Calculated properties

Co3Ni in Pm-3m, P = 3 GPa; HISS; computed band gap: 0.00 eV
In3GaP2Sb2 in C2, (100) plane strained biaxially by +3%; DFT-HSE06; computed band gap: 0.50 eV